First-principles data

## gaseous CoOBr⁺, quartet, rearranged, cation of: bromooxocobalt
ωB97X-D3(BJ) results
distance between Co and O: 1.774 Å
distance between Co and Br: 2.458 Å
Br–Co–O angle: 47 degrees

## gaseous Co(O)H, name: hydridooxocobalt
ωB97X-D3(BJ) results
distance between Co and O: 1.629 Å
distance between Co and H: 1.610 Å
H–Co–O angle: 177 degrees

## gaseous Co(acac)2, acac: acetylacetonato
PBE0-D3(BJ) results
Co-O bond distance, center to ligand: 1.932 Å
central Co atomic charge from intrinsic atomic orbitals: 1.36 e
atoms-in-molecules (AIM) charge of the central Co atom: 1.41 e

## gaseous CoOBr2⁻, quintet, anion of: dibromooxocobalt
ωB97X-D3(BJ) results
distance between Co and O: 1.641 Å
Co(center)–Br(ligand) distance: 2.373 Å
Br-Co-Br bond angle: 117 degrees
Br–Co–O angle: 121 degrees

## gaseous Co(hfac)3, hfac: hexafluoroacetylacetonato
PBE0-D3(BJ) results
Co-O bond distance, center to ligand: 1.871 Å
central Co atomic charge from intrinsic atomic orbitals: 1.35 e
atoms-in-molecules (AIM) charge of the central Co atom: 1.58 e

## gaseous Co(O2CH)⁺, quartet, cation of: (formato)cobalt
ωB97X-D3(BJ) results
Co(center)–O(ligand) distance: 1.936 Å
O-Co-O bond angle: 68 degrees

## the gas-phase protolysis Co(tmeda)Cl2 + CH3OH → Co(tmeda)(CH3O)Cl + HCl, tmeda: tetramethylethylenediamine
ωB97X-D3(BJ) results
new Co–O bond length in the first product: 1.84 Å
Co–O Mayer bond order in the first product (new bond): 0.79
Hirshfeld stockholder charge on the first product's cobalt atom: 0.28 e
H-Cl bond length in the second product (bond formed by the reaction): 1.28 Å
MBO(H–Cl) for the new bond in the second product: 0.99

## product complex of the gas-phase protolysis Co(acac)2 + HCl → Co(acac)Cl + Hacac, quartet; Hacac: acetylacetone (enol), acac: acetylacetonate
ωB97X-D3(BJ) results
distance between the Co and O atoms whose bond is broken in the reaction: 2.06 Å
Mayer bond order of the Co–O bond broken in the reaction: 0.28
distance between the H and Cl atoms whose bond is broken in the reaction: 4.69 Å
Mayer bond order of the H–Cl bond broken in the reaction: 0.00
Co–Cl distance (bond formed in the reaction): 2.21 Å
Mayer bond order for the cobalt–chlorine bond established in the course of the reaction: 0.83

## O-atom transfer Co(CO)2(NO)(g) + N2O(g) → CoO(CO)2(NO)(g) + N2(g)
ωB97X-D3(BJ) results
remark: spin-contaminated; a species has a lower, rearranged form
new Co–O bond length in the first product: 1.67 Å
Co–O Mayer bond order in the first product (new bond): 1.61
Hirshfeld stockholder charge on the first product's cobalt atom: 0.15 e